{"compound": "γ-tellurium dioxide", "space_group": "P2_12_12_1, no. 19", "system": "+4.5% shear, axes [010] and [001]", "method": "DFT (r2SCAN)", "average distance from each atom to its closest neighbor [angstrom]": 1.875, "shortest O–neighbor distance in the first coordination shell [angstrom]": 1.853, "maximum distance from O to its first-shell neighbors [angstrom]": 2.087}